Simulation summary

G0W0@ωB97X-D3(BJ)//ωB97X-D3(BJ) gives gaseous Si(NH2)2 (name: diamidosilicon) (remark: not checked against measurements) a binding energy of occupied level 8 (counted from the highest, with levels of like energy grouped) of 26.5 eV and a binding energy of occupied level 9 (counted from the highest, with levels of like energy grouped) of 27.1 eV. G0W0@ωB97X-D3(BJ)//ωB97X-D3(BJ) gives gaseous Mg(NEt2)(OH) (name: (diethylamido)(hydroxo)magnesium) (remark: not checked against measurements) a binding energy of occupied level 8 (counted from the highest, with levels of like energy grouped) of 13.9 eV, a binding energy of occupied level 9 (counted from the highest, with levels of like energy grouped) of 14.5 eV, a binding energy of occupied level 10 (counted from the highest, with levels of like energy grouped) of 15.3 eV, a binding energy of occupied level 11 (counted from the highest, with levels of like energy grouped) of 15.8 eV, a binding energy of occupied level 12 (counted from the highest, with levels of like energy grouped) of 15.9 eV and a binding energy of occupied level 13 (counted from the highest, with levels of like energy grouped) of 15.9 eV. G0W0@ωB97X-D3(BJ)//ωB97X-D3(BJ) predicts that gaseous MgEtCl (name: chloro(ethyl)magnesium) (remark: not checked against measurements) has a binding energy of occupied level 8 (counted from the highest, with levels of like energy grouped) of 19.9 eV, a binding energy of occupied level 9 (counted from the highest, with levels of like energy grouped) of 23.7 eV and a binding energy of occupied level 10 (counted from the highest, with levels of like energy grouped) of 23.8 eV. G0W0@ωB97X-D3(BJ)//ωB97X-D3(BJ) predicts that gaseous GaMe2(NEtMe) (name: (ethylmethylamido)dimethylgallium) (remark: not checked against measurements) has a binding energy of occupied level 8 (counted from the highest, with levels of like energy grouped) of 14.1 eV, a binding energy of occupied level 9 (counted from the highest, with levels of like energy grouped) of 14.6 eV, a binding energy of occupied level 10 (counted from the highest, with levels of like energy grouped) of 15.4 eV, a binding energy of occupied level 11 (counted from the highest, with levels of like energy grouped) of 16.2 eV, a binding energy of occupied level 12 (counted from the highest, with levels of like energy grouped) of 19.1 eV and a binding energy of occupied level 13 (counted from the highest, with levels of like energy grouped) of 21.6 eV. G0W0@ωB97X-D3(BJ)//ωB97X-D3(BJ) predicts that gaseous ZnCl2(py) (name: dichloro(pyridine)zinc) (remark: not checked against measurements) has a binding energy of occupied level 8 (counted from the highest, with levels of like energy grouped) of 13.2 eV, a binding energy of occupied level 9 (counted from the highest, with levels of like energy grouped) of 14.2 eV, a binding energy of occupied level 10 (counted from the highest, with levels of like energy grouped) of 15.0 eV, a binding energy of occupied level 11 (counted from the highest, with levels of like energy grouped) of 15.5 eV, a binding energy of occupied level 12 (counted from the highest, with levels of like energy grouped) of 16.0 eV and a binding energy of occupied level 13 (counted from the highest, with levels of like energy grouped) of 17.1 eV. G0W0@ωB97X-D3(BJ)//ωB97X-D3(BJ) gives gaseous MgCp(SiMe3) (name: (cyclopentadienyl)(trimethylsilyl)magnesium) (remark: not checked against measurements) a binding energy of occupied level 8 (counted from the highest, with levels of like energy grouped) of 15.0 eV, a binding energy of occupied level 9 (counted from the highest, with levels of like energy grouped) of 17.5 eV, a binding energy of occupied level 10 (counted from the highest, with levels of like energy grouped) of 18.0 eV, a binding energy of occupied level 11 (counted from the highest, with levels of like energy grouped) of 21.6 eV, a binding energy of occupied level 12 (counted from the highest, with levels of like energy grouped) of 22.5 eV and a binding energy of occupied level 13 (counted from the highest, with levels of like energy grouped) of 22.5 eV. G0W0@ωB97X-D3(BJ)//ωB97X-D3(BJ) predicts that gaseous SnMe3(NiPr2) (name: (diisopropylamido)trimethyltin) (remark: not checked against measurements) has a binding energy of occupied level 8 (counted from the highest, with levels of like energy grouped) of 13.4 eV, a binding energy of occupied level 9 (counted from the highest, with levels of like energy grouped) of 13.7 eV, a binding energy of occupied level 10 (counted from the highest, with levels of like energy grouped) of 14.1 eV, a binding energy of occupied level 11 (counted from the highest, with levels of like energy grouped) of 14.7 eV, a binding energy of occupied level 12 (counted from the highest, with levels of like energy grouped) of 14.9 eV and a binding energy of occupied level 13 (counted from the highest, with levels of like energy grouped) of 15.5 eV. G0W0@ωB97X-D3(BJ)//ωB97X-D3(BJ) predicts that gaseous In(CH2SiMe3)Cl2 (name: dichloro(trimethylsilylmethyl)indium) (remark: not checked against measurements) has a binding energy of occupied level 8 (counted from the highest, with levels of like energy grouped) of 14.5 eV, a binding energy of occupied level 9 (counted from the highest, with levels of like energy grouped) of 15.0 eV, a binding energy of occupied level 10 (counted from the highest, with levels of like energy grouped) of 15.2 eV, a binding energy of occupied level 11 (counted from the highest, with levels of like energy grouped) of 16.1 eV, a binding energy of occupied level 12 (counted from the highest, with levels of like energy grouped) of 21.7 eV and a binding energy of occupied level 13 (counted from the highest, with levels of like energy grouped) of 22.5 eV.